4H-SiC, Tc at the Si position, 4H polytype, charge 0, spin 1/2, on the quasi-cubic site of Si, about C1 symmetry, nucleus: Si with 4 C at 1.88 to 1.90 Å, 3.02 Å from the atom with the most spin / HSE / spin density integrated over the atom's Voronoi cell: 0.017 electrons / N_s↑ − N_s↓ in the atom's PAW sphere: 0.005 electrons / site-projected net spin of p character (PAW sphere): 0.009 electrons / integrated d spin density inside the atomic PAW sphere: 0.001 electrons
monoclinic HfO2 in P21/c, S on O's site next to Zr on Hf's site, charge +1, spin 1/2, on the O site with 3 Hf at a mean 2.08 Å, about C1 symmetry, nucleus: Hf with 6 O at 2.06 to 2.18 Å and 1 S at 2.44 Å, 2.44 Å from the atom with the most spin / PBEsol on HSE06 geometries (remark: this charge is never the stable one) / spin density integrated over the atom's Voronoi cell: 0.001 electrons
c-Si, substitutional W impurity, charge -1, spin 1/2, about D2d symmetry, nucleus: Si with 3 Si at 2.35 to 2.36 Å and 1 W at 2.41 Å, 2.41 Å from the atom with the most spin, mean of 4 alike / PBEsol on HSE06 geometries / spin density integrated over the atom's Voronoi cell: 0.026 electrons
m-ZrO₂, complex formed by Sc at the Zr position and Sc at the Zr position, charge -1, spin 1/2, about C1 symmetry, nucleus: Sc with 7 O at 2.06 to 2.27 Å, part of the defect, 2.15 Å from the atom with the most spin / r²SCAN on HSE06 geometries (remark: this charge is never the stable one) / spin density integrated over the atom's Voronoi cell: -0.013 electrons
ordered Hf₀.₅Zr₀.₅O₂ in Pc, No. 7, complex formed by Al at the Zr position and N at the O position, polar orthorhombic phase, Hf and Zr in alternate (001) planes, charge +1, spin 1/2, on the O site with 1 Hf and 2 Zr at a mean 2.11 Å, about C1 symmetry, nucleus: Hf with 6 O at 2.03 to 2.20 Å and 1 N at 2.34 Å, 2.34 Å from the atom with the most spin / HSE / spin density integrated over the atom's Voronoi cell: -0.008 electrons / site-projected net spin of p character (PAW sphere): -0.001 electrons / integrated d spin density inside the atomic PAW sphere: -0.008 electrons
rutile TiO₂, Pt at the Ti position, charge -1, spin 1/2, about D2h symmetry, nucleus: Pt with 6 O at 2.02 to 2.08 Å, part of the defect and with the most spin / DD-PBE0 on HSE06 geometries / spin density integrated over the atom's Voronoi cell: 0.395 electrons
tetragonal ZrSiO₄ in I4₁/amd, No. 141, complex formed by La at the Zr position and an O monovacancy, charge -2, spin 1/2, about Cs symmetry, nucleus: La with 7 O at 2.33 to 2.60 Å, part of the defect, 3.49 Å from the atom with the most spin / HSE / spin density integrated over the atom's Voronoi cell: 0.101 electrons / site-projected net spin of p character (PAW sphere): 0.002 electrons / integrated d spin density inside the atomic PAW sphere: 0.040 electrons / f-projected spin magnetization within the atom's PAW sphere: 0.023 electrons
hexagonal La2O3 in P-3m1, N on O's site next to Si on La's site, charge +1, spin 1/2, on the O site with 6 La at a mean 2.73 Å, about Cs symmetry, nucleus: Si with 4 O at 1.65 to 1.68 Å, part of the defect, 3.62 Å from the atom with the most spin / DD-PBE0 on HSE06 geometries (remark: this charge is never the stable one) / spin density integrated over the atom's Voronoi cell: -0.001 electrons
wurtzite GaN in P63mc, Ca on Ga's site next to Sc on Ga's site, charge +1, spin 1, about Cs symmetry, nucleus: Sc with 4 N at 2.02 to 2.08 Å, part of the defect, 4.84 Å from the atom with the most spin / r²SCAN on HSE06 geometries / spin density integrated over the atom's Voronoi cell: 0.002 electrons
sinoite (Si₂N₂O), complex formed by F at the O position and F at the O position, charge -1, spin 1/2, about Cs symmetry, nucleus: Si with 3 N at 1.77 to 1.80 Å and 2 F at 1.89 to 1.91 Å, with the most spin, mean of 2 alike / DD-PBE0 on HSE06 geometries (remark: this charge is never the stable one) / spin density integrated over the atom's Voronoi cell: 0.263 electrons
bixbyite Y₂O₃, Sb at the Y position, charge -3, spin 1/2, on the Y site with 6 O at a mean 2.28 Å, about C2 symmetry, nucleus: Y with 6 O at 2.19 to 2.35 Å, 5.85 Å from the atom with the most spin, mean of 2 alike / r²SCAN on HSE06 geometries (remark: this charge is never the stable one) / spin density integrated over the atom's Voronoi cell: 0.003 electrons
zinc-blende Si₀.₅Ge₀.₅, Ni at the Si position, an ordered alloy, charge -2, spin 1, about C3v symmetry, nucleus: Si with 4 Ge at 2.40 to 2.41 Å, 3.87 Å from the atom with the most spin, mean of 6 alike / r²SCAN on HSE06 geometries / spin density integrated over the atom's Voronoi cell: 0.034 electrons
zinc-blende BN, complex formed by Be at the B position and C at the N position, charge -1, spin 1/2, about C3v symmetry, nucleus: C with 3 B at 1.55 Å and 1 Be at 1.82 Å, part of the defect and with the most spin / r²SCAN on HSE06 geometries / spin density integrated over the atom's Voronoi cell: 0.557 electrons
tetragonal HfSiO₄ in I4₁/amd, No. 141, Ge at the Hf position, charge +1, spin 1/2, about C1 symmetry, nucleus: Ge with 6 O at 1.89 to 2.01 Å, part of the defect, 2.91 Å from the atom with the most spin / PBEsol on HSE06 geometries / spin density integrated over the atom's Voronoi cell: -0.001 electrons
rutile SnO2 in P42/mnm, Bi on Sn's site, charge 0, spin 1/2, about D2h symmetry, nucleus: Sn with 6 O at 2.06 to 2.07 Å, 5.73 Å from the atom with the most spin, mean of 8 alike / r²SCAN on HSE06 geometries / spin density integrated over the atom's Voronoi cell: 0.001 electrons
diamond-cubic Ge, C-vacancy complex, at the measured lattice, charge -1, spin 1/2, about Cs symmetry, nucleus: Ge with 4 Ge at 2.44 to 2.48 Å, 3.55 Å from the atom with the most spin, mean of 2 alike / PBEsol on HSE06 geometries (remark: sensitive to the k-mesh) / spin density integrated over the atom's Voronoi cell: 0.035 electrons
zinc-blende GaP in F4̄3m, No. 216, Nb at the Ga position, charge +1, spin 1/2, about D2d symmetry, nucleus: P with 4 Ga at 2.35 to 2.37 Å, 5.94 Å from the atom with the most spin, mean of 4 alike / r²SCAN on HSE06 geometries / spin density integrated over the atom's Voronoi cell: -0.002 electrons
β-Si3N4 in P63/m, Hf on Si's site next to Si on N's site, charge 0, spin 1/2, on the N site with 3 Si at a mean 1.74 Å, about C1 symmetry, nucleus: Hf with 4 N at 2.02 to 2.83 Å, part of the defect, 2.68 Å from the atom with the most spin / r²SCAN on HSE06 geometries / spin density integrated over the atom's Voronoi cell: 0.198 electrons
β-Ga₂O₃, S at the O position, charge +1, spin 1/2, on the O site with 3 Ga at a mean 1.91 Å, about C1 symmetry, nucleus: Ga with 5 O at 1.92 to 2.12 Å and 1 S at 2.32 Å, 2.32 Å from the atom with the most spin / DD-PBE0 on HSE06 geometries (remark: this charge is never the stable one) / spin density integrated over the atom's Voronoi cell: -0.001 electrons
α-quartz SiO₂ in P3₂21, No. 154, complex formed by Zr at the Si position and Na in an interstitial position, charge 0, spin 1/2, about C1 symmetry, nucleus: Na with 6 O at 2.14 to 2.47 Å, part of the defect, 3.16 Å from the atom with the most spin / PBEsol on HSE06 geometries (remark: this charge is never the stable one) / spin density integrated over the atom's Voronoi cell: 0.007 electrons
rutile GeO₂ in P4₂/mnm, No. 136, W at the Ge position, charge +1, spin 1/2, about D2h symmetry, nucleus: W with 6 O at 1.92 to 1.94 Å, part of the defect and with the most spin / HSE / spin density integrated over the atom's Voronoi cell: 0.751 electrons / N_s↑ − N_s↓ in the atom's PAW sphere: 0.067 electrons / site-projected net spin of p character (PAW sphere): 0.002 electrons / integrated d spin density inside the atomic PAW sphere: 0.747 electrons / f-projected spin magnetization within the atom's PAW sphere: 0.001 electrons
tetragonal SrTiO₃ in I4/mcm, No. 140, Co at the Ti position, charge -2, spin 3/2, about Ci symmetry, nucleus: Ti with 6 O at 1.81 to 2.05 Å, 3.86 Å from the atom with the most spin, mean of 4 alike / r²SCAN on HSE06 geometries (remark: some of the distortion may be the host's own) / spin density integrated over the atom's Voronoi cell: 0.006 electrons
w-AlN, Ru at the Al position, charge -1, spin 1, about C3v symmetry, nucleus: Al with 4 N at 1.85 to 1.92 Å, 2.92 Å from the atom with the most spin, mean of 3 alike / PBEsol on HSE06 geometries (remark: the ground state is unsure) / spin density integrated over the atom's Voronoi cell: 0.002 electrons
zinc-blende GaAs in F4̄3m, No. 216, complex formed by Sn at the Ga position and an As monovacancy, charge +1, spin 1/2, about Cs symmetry, nucleus: Ga with 4 As at 2.45 to 2.46 Å, 4.13 Å from the atom with the most spin, mean of 2 alike / DD-PBE0 on HSE06 geometries (remark: this charge is never the stable one) / spin density integrated over the atom's Voronoi cell: 0.025 electrons
diamond (C), substitutional Ir impurity, charge 0, spin 1/2, about C3v symmetry, nucleus: C with 4 C at 1.51 to 1.55 Å, 3.83 Å from the atom with the most spin, mean of 3 alike / r²SCAN on HSE06 geometries / spin density integrated over the atom's Voronoi cell: 0.026 electrons